DFT results

* monoclinic MnTaTi₄ (010) surface [#12], film thickness 8.9 Å: optPBE-vdW electron work function 4.44 eV